First-principles data

crystal; functional; energy relative to the starting structure [eV]
Si: silicon with 1 C, 2 O and 1 H added, and 1 Si removed, structure 57a550; r²SCAN; 0.00
SiO2: α-quartz with 3 Ge and 1 O added, and 3 Si removed, in charge state −2, structure 941749; r²SCAN; -1.30